Computed values

Task: estimate the r2SCAN+rVV10 result for the reaction Zn(CH3)2(g) → ZnCH3* + CH3* (dissociative adsorption; ZnCH3 goes to the As atom and CH3 to the Ga atom) at two top atoms that surface each other across a trough (bare Ga and bare As) on unpassivated clean GaAs(110) surface (1.35 nm² cell).
Answer: new Zn-As bond length in the product 2.37 Å and new C-Ga bond length in the product 2.00 Å